orthorhombic ZnGeN2 in Pna21 | r2SCAN with independent particles and HSE06's gap | νd 23.8 | polarization-dependent absorption edge shift 0.07 eV | independent-particle electronic dielectric constant 4.99 | theoretical maximum solar cell efficiency for a film 500 nm thick 2.1 % | absorption coefficient at 589 nm 0.00 per μm
double perovskite WZnBa2O6 | r2SCAN with independent particles and HSE06's gap | νd 28.7 | polarization-dependent absorption edge shift 0.00 eV | independent-particle electronic dielectric constant 4.52 | theoretical maximum solar cell efficiency for a film 500 nm thick 0.0 % | absorption coefficient at 589 nm 0.00 per μm
BaBiO(BO3) in Pnma | r2SCAN with independent particles and HSE06's gap | νd 32.0 | polarization-dependent absorption edge shift 0.22 eV | independent-particle electronic dielectric constant 3.72 | theoretical maximum solar cell efficiency for a film 500 nm thick 0.0 % | absorption coefficient at 589 nm 0.00 per μm
huntite-type YGa3B4O12 | r2SCAN with independent particles and HSE06's gap | νd 66.8 | polarization-dependent absorption edge shift 0.56 eV | independent-particle electronic dielectric constant 3.13 | theoretical maximum solar cell efficiency for a film 500 nm thick 0.0 % | absorption coefficient at 589 nm 0.00 per μm
SrSnGeO5 in C2/c | r2SCAN with independent particles and HSE06's gap | νd 44.6 | polarization-dependent absorption edge shift 0.26 eV | independent-particle electronic dielectric constant 3.23 | theoretical maximum solar cell efficiency for a film 500 nm thick 0.0 % | absorption coefficient at 589 nm 0.00 per μm
CaN6 in Fddd | r2SCAN with independent particles and HSE06's gap | νd 24.6 | polarization-dependent absorption edge shift 0.18 eV | independent-particle electronic dielectric constant 3.61 | theoretical maximum solar cell efficiency for a film 500 nm thick 0.0 % | absorption coefficient at 589 nm 0.00 per μm
MoTe2O7 in P21/c | r2SCAN+rVV10 with independent particles and HSE06's gap | νd 21.0 | polarization-dependent absorption edge shift 0.04 eV | independent-particle electronic dielectric constant 4.79 | theoretical maximum solar cell efficiency for a film 500 nm thick 0.0 % | absorption coefficient at 589 nm 0.00 per μm
strontium lanthanum oxide (Sr2La2O5) in Cmcm | r2SCAN with independent particles and HSE06's gap | νd 36.4
SrGe(BO3)2 in R-3 | r2SCAN with independent particles and HSE06's gap | νd 68.0 | polarization-dependent absorption edge shift 0.22 eV | independent-particle electronic dielectric constant 2.92 | theoretical maximum solar cell efficiency for a film 500 nm thick 0.0 % | absorption coefficient at 589 nm 0.00 per μm
bismuth oxide (Bi2O3) in Pccn | r2SCAN with independent particles and HSE06's gap | νd 18.1 | polarization-dependent absorption edge shift 0.49 eV | independent-particle electronic dielectric constant 4.70 | theoretical maximum solar cell efficiency for a film 500 nm thick 0.7 % | absorption coefficient at 589 nm 0.00 per μm
K3GaF6 in Fm-3m | r2SCAN with independent particles and HSE06's gap | νd 106.0 | polarization-dependent absorption edge shift 0.00 eV | independent-particle electronic dielectric constant 1.95 | theoretical maximum solar cell efficiency for a film 500 nm thick 0.0 % | absorption coefficient at 589 nm 0.00 per μm
nickel tungsten oxide (NiWO4) in P2/c | r2SCAN+U with independent particles and r2SCAN+U's gap | νd 12.8 | polarization-dependent absorption edge shift 0.06 eV | independent-particle electronic dielectric constant 5.67 | absorption coefficient at 589 nm 0.00 per μm | theoretical maximum solar cell efficiency for a film 30 nm thick 0.89 %
monoclinic MoY2O6 | r2SCAN with independent particles and HSE06's gap | νd 27.5 | polarization-dependent absorption edge shift 0.03 eV | independent-particle electronic dielectric constant 4.42 | theoretical maximum solar cell efficiency for a film 500 nm thick 0.0 % | absorption coefficient at 589 nm 0.00 per μm
garnet-type Ga2Ca3Ge3O12 | r2SCAN with independent particles and HSE06's gap | νd 50.5
Pb2BO3Br in P321 | r2SCAN with independent particles and HSE06's gap | νd 21.1 | polarization-dependent absorption edge shift 0.37 eV | independent-particle electronic dielectric constant 3.95 | theoretical maximum solar cell efficiency for a film 500 nm thick 0.0 % | absorption coefficient at 589 nm 0.00 per μm
Bi2Ge3O9 in P6_3/m | r2SCAN with independent particles and HSE06's gap | νd 33.3 | polarization-dependent absorption edge shift 0.11 eV | independent-particle electronic dielectric constant 3.50 | theoretical maximum solar cell efficiency for a film 500 nm thick 0.0 % | absorption coefficient at 589 nm 0.00 per μm